DFT results

optB88-vdW predicts that the neutral calcium vacancy (V_Ca) in monoclinic GaCaI3 (C2/m) (supercell size: 30 atoms) (remark: doubtful) has a calculated widest gap in the density of states around EF of 1.512 eV.
DD-r2SCANH predicts that nitrogen replacing oxygen (N_O) in monoclinic UCs2O2Cl4 (C2/m) (x_N = 25%) (remark: doubtful) has a calculated widest gap in the density of states around EF of 4.161 eV.
HSE06 predicts that ruthenium replacing hafnium (Ru_Hf) in CdI2-type HfS2 (substitution level 1/9) has a calculated widest gap in the density of states around EF of 0.699 eV, a calculated HOMO-LUMO energy gap ΔEHL of 0.579 eV, a total magnetic moment per cell of 2 Bohr magnetons and a maximum spin magnetic moment on a single atom of 1.538 Bohr magnetons. In the lab, undoped HfS2 (P-3m1) shows a band gap of 1.96 eV (indirect).
HSE06 gives niobium replacing hafnium (Nb_Hf) in orthorhombic HfBaS3 (Cmmm) (substitution level 1/6) (remark: doubtful) a calculated widest gap in the density of states around EF of 0.752 eV.
PBEsol predicts that yttrium replacing hafnium (Y_Hf) in rhombohedral Nb3HfO6 (R-3) (substitution level 1/4) (remark: doubtful: the moment doesn't fit the electron count, so bands are partly filled on this k-mesh) has a calculated widest gap in the density of states around EF of 1.042 eV and a calculated HOMO-LUMO energy gap ΔEHL of 0.000 eV.
sX-LDA gives silicon replacing copper (Si_Cu) in 2H-CuYO2 (P63/mmc) (substitution level 1/8) (remark: doubtful) a calculated widest gap in the density of states around EF of 1.025 eV. Experimentally, undoped CuYO2 (phase not stated) has an optical gap of 3.5 eV.
WC predicts that the neutral barium vacancy (V_Ba) in tetragonal YBaF5 (P4/mmm) (supercell size: 28 atoms) has a calculated widest gap in the density of states around EF of 7.158 eV and a calculated HOMO-LUMO energy gap ΔEHL of 0.000 eV.
HSE06 predicts that neutral silver on the sodium site (Ag_Na) in tetragonal Ag2NaPS4 (I-42m) (supercell size: 32 atoms) has a calculated widest gap in the density of states around EF of 2.188 eV and a calculated HOMO-LUMO energy gap ΔEHL of 2.188 eV.
HSE06 predicts that tungsten replacing copper (W_Cu) in stannite SnZnCu2S4 (substitution level 1/8) has a calculated widest gap in the density of states around EF of 0.252 eV and a calculated HOMO-LUMO energy gap ΔEHL of 0.000 eV.
HSE06 gives germanium replacing silicon (Ge_Si) in chalcopyrite CdSiP2 (substitution level 1/8) a calculated widest gap in the density of states around EF of 2.003 eV and a calculated HOMO-LUMO energy gap ΔEHL of 2.003 eV. Experimentally, CdSiP2 (chalcopyrite, I-42d) has a band gap of 2.21 eV (300 K, pseudodirect, undoped).
r2SCAN+D3(BJ)-ATM predicts that triclinic GaLuB2O5N (P1) (closely spaced dopants) (remark: doubtful) has a calculated widest gap in the density of states around EF of 2.278 eV.
mBJ predicts that silver replacing zinc (Ag_Zn) (site 3 of 3) in α-Zn3P2 (P42/nmc) (substitution level 1/24) has a calculated widest gap in the density of states around EF of 1.182 eV and a calculated HOMO-LUMO energy gap ΔEHL of 0.000 eV. Experiment gives undoped Zn3P2 (P42/nmc) a band gap of 1.5 eV (300 K, direct).